{"formula": "IrZnIn2", "sg": "P63/mmc", "xc": "r2SCAN meta-GGA", "density ρ [g/cm^3]": 11.00, "formation energy ΔE_cp relative to the most competing phases [meV per atom]": 26, "crystal binding energy relative to isolated atoms [eV atom⁻¹]": 3.59, "electronic density of states at the Fermi level N(E_F) [per eV per atom]": 0.21}
{"formula": "KMo2O4", "sg": "P-1", "xc": "r2SCAN+rVV10", "density ρ [g/cm^3]": 5.26, "formation energy ΔE_cp relative to the most competing phases [meV per atom]": 10, "crystal binding energy relative to isolated atoms [eV atom⁻¹]": 5.59}
{"formula": "Li4Ca3F10", "sg": "Immm", "xc": "r2SCAN meta-GGA", "heat of formation [eV atom⁻¹]": -3.70}
{"formula": "BaSrF4", "sg": "Pnma", "xc": "a learned potential, which relaxed it where DFT didn't", "equilibrium volume predicted by a machine-learned interatomic potential [A^3/atom]": 16.23, "formation energy of the structure optimised solely with a machine-learnt potential [eV atom⁻¹]": -4.170, "energy relative to competing phases after MLIP-only relaxation [meV per atom]": 62}
{"formula": "ZrNbSe4", "sg": "P2/m", "xc": "r2SCAN+rVV10", "magnetic moment per atom [μB per atom]": 0.00}
{"formula": "SmAu2In", "sg": "Fm-3m", "xc": "r2SCAN meta-GGA", "remark": "4f moments left out", "magnetic moment per atom [μB per atom]": 0.00}
{"formula": "NaBeSb", "sg": "P63/mmc", "xc": "DFT (PBE)", "heat of formation [eV atom⁻¹]": -0.18}
{"formula": "LaPt2Si", "sg": "Cmcm", "case": "compare: mixture", "xc": "BEEF-vdW against the same mixture", "BEEF-vdW energy relative to the mixture of competing phases [meV per atom]": -32}
{"formula": "Sr2ZnSb2", "sg": "Ibam", "xc": "DFT (PBE)", "density ρ [g/cm^3]": 4.96, "formation energy ΔE_cp relative to the most competing phases [meV per atom]": -51, "crystal binding energy relative to isolated atoms [eV atom⁻¹]": 2.79, "electronic density of states at the Fermi level N(E_F) [per eV per atom]": 0.031}
{"formula": "Ta4Re2GeB", "sg": "P4/mmm", "xc": "r2SCAN meta-GGA", "heat of formation [eV atom⁻¹]": 0.11}
{"formula": "Zn(OH)2·3H2O", "sg": "P1", "xc": "r2SCAN meta-GGA", "atomic volume [A^3/atom]": 7.6}
{"formula": "LiBaPO4", "sg": "P31c", "xc": "r2SCAN meta-GGA", "shear modulus of elasticity [GPa]": 21.9, "modulus of elasticity [GPa]": 60}
{"formula": "Tl3SbTe3", "sg": "R3m", "xc": "HSE06 hybrid DFT", "calculated energy gap [eV]": 0.84}
{"formula": "BiSeBr", "sg": "Pnma", "xc": "HSE06 hybrid DFT", "calculated energy gap [eV]": 2.20, "experiment": "optical gap = 1.54 eV (light polarised E perpendicular to c)"}
{"formula": "RbAg3Te2", "sg": "C2/m", "xc": "r2SCAN+rVV10", "magnetic moment per atom [μB per atom]": 0.00}
{"formula": "RbCr2OF5", "sg": "I41md", "xc": "r2SCAN+U", "atomic volume [A^3/atom]": 14.5}
{"formula": "NaLuO2", "sg": "P4/mmm", "xc": "HSE06 hybrid DFT", "calculated energy gap [eV]": 2.28}
{"formula": "LuY(BO3)2", "sg": "P21/c", "xc": "DFT (PBE)", "calculated E_g (direct) [eV]": 4.80}
{"formula": "tungstenite (WS2)", "sg": "P63/mmc", "case": "gap: HSE06, wavelength: 589, thickness: 500", "xc": "r2SCAN+D4 with independent particles and HSE06's gap, where absorption reaches 1 per μm", "remark": "by direct transitions alone, 0.64 eV above the indirect gap", "absorption onset (α = 1 μm⁻¹) [eV]": 2.24}
{"formula": "NiBe7C2", "sg": "I4/mmm", "case": "without spin polarization", "xc": "r2SCAN meta-GGA", "atomic volume [A^3/atom]": 7.5}
{"formula": "Sr2MnWO6", "sg": "P21/c", "xc": "r2SCAN+U+rVV10", "calculated energy gap [eV]": 2.16}
{"formula": "Rb3Co2O5", "sg": "Ama2", "xc": "r2SCAN+U", "atomic volume [A^3/atom]": 19.8}
{"formula": "FeGe2SbO8", "sg": "Pm", "xc": "HSE06 hybrid DFT", "band gap narrowing due to parallel spin alignment (HSE06) [eV]": 0.73, "FM-state bandgap (HSE06) [eV]": 2.16}
{"formula": "MnFeSe2", "sg": "P42/nmc", "xc": "r2SCAN+rVV10", "remark": "the magnetic order is undecided", "magnetic moment per atom [μB per atom]": 0.00}
{"formula": "TmZrPd4Sn2", "sg": "P4/mmm", "xc": "DFT (PBE)", "density ρ [g/cm^3]": 10.23, "electronic density of states at the Fermi level N(E_F) [per eV per atom]": 0.45}
{"formula": "Li2Mn(OH)6", "sg": "P31c", "xc": "r2SCAN+rVV10", "heat of formation [eV atom⁻¹]": -1.51}
{"formula": "Rb2ZnCrF6", "sg": "P4/mbm", "xc": "r2SCAN+U", "density ρ [g/cm^3]": 4.62}
{"formula": "BiSn2S2Br3", "sg": "Cmcm", "xc": "r2SCAN+rVV10", "atomic volume [A^3/atom]": 27.7}
{"formula": "Lu3Ni3Pb4", "sg": "I-43d", "xc": "r2SCAN meta-GGA", "atomic volume [A^3/atom]": 21.7}
{"formula": "VP2O7", "sg": "C2/c", "xc": "constrained RPA (on PBEsol's bands without spin)", "energy needed to transfer an electron from one ion to another, normalized by its orbitals' broadening from hopping": 18.50, "U/W for the frontier d manifold in the constrained random-phase approximation": 20.94, "U_cRPA (frontier d bands) [eV]": 4.9}
{"formula": "half-Heusler LiInGe", "sg": "F-43m", "xc": "r2SCAN meta-GGA", "calculated energy gap [eV]": 0.00}
{"formula": "SrPbO2", "sg": "Fdd2", "xc": "rev-vdW-DF2", "magnetic moment per atom [μB per atom]": 0.00}